Computed values

ZnAuLaAs2(11-20) (P3m1), t_film = 8.6 Å; rev-vdW-DF2; ionization energy 4.1 eV
Li6S2Se (I4/mmm), (101) surface, 7.9 Å film; vdW-DF; ionization energy 5.1 eV
KTaO3 (R-3), (11-20) surface, 8.1 Å film; r²SCAN; ionization energy 6.8 eV
Cs2SbOF5(100) (I4mm), t_film = 6.3 Å; r²SCAN; ionization energy 6.3 eV
MgH2OCl2 (Pnma), (100) surface, 8.8 Å film; BLYP; ionization energy 6.8 eV
double perovskite CoCa2TeO6(010), t_film = 5.6 Å; GGA-PBEsol (remark: doubtful); ionization energy 5.2 eV
zinc blende BePo(110), t_film = 8.2 Å; GGA-PBEsol; ionization energy 4.8 eV
Mo2STe3 (Pmn21), sheet, 1 layer; rev-vdW-DF2 (remark: doubtful); ionization energy 4.9 eV
V2BaF6(11-20) (P-31m), t_film = 11.0 Å; HSE (remark: not the ground state); ionization energy 4.5 eV
Sn3Nb2S6Se4 (Cm), isolated sheet, 2-layer; MS2 (remark: doubtful); ionization energy 5.6 eV
Ga3InPSb3(010) (P1), t_film = 10.7 Å; GGA-PBEsol; ionization energy 4.7 eV
C3NH5Br (P-1), isolated sheet, 1L; r²SCAN; ionization energy 7.1 eV
BeK2O2(010) (P21/c), t_film = 11.5 Å; r²SCAN; ionization energy 3.4 eV
YScCSe (R3m), (11-20) surface, 7.1 Å film; r²SCAN; ionization energy 4.0 eV
As2O3 (C2), isolated sheet, 2-layer; r²SCAN+D3(BJ); ionization energy 6.2 eV
AgFeKF6(100) (C2), t_film = 8.8 Å; GGA-PBEsol (remark: doubtful: the cells may be in different spin or electronic states, so their differences needn't come from the stated change); ionization energy 7.0 eV
RbCl2F(010) (Cm), t_film = 4.6 Å; GAM; ionization energy 6.6 eV
SnCa2Te3(100) (Immm), t_film = 8.9 Å; HISS; ionization energy 4.2 eV
AgBO2(110) (I-42d), t_film = 11.5 Å; r²SCAN; ionization energy 5.9 eV
SnI2O6F2 (P21), isolated sheet, 1L; TM; ionization energy 7.3 eV
CsCNSe(010) (Pnma), t_film = 9.5 Å; GGA-PBEsol; ionization energy 5.1 eV
Ga2In3As3Sb2(100) (Imm2), t_film = 6.5 Å; r²SCAN; ionization energy 4.7 eV
InAl4AsSb4 (R3m), (11-20) surface, 4.3 Å film; r²SCAN; ionization energy 5.4 eV
InTl4I5(010) (Immm), t_film = 6.9 Å; r²SCAN+rVV10; ionization energy 5.1 eV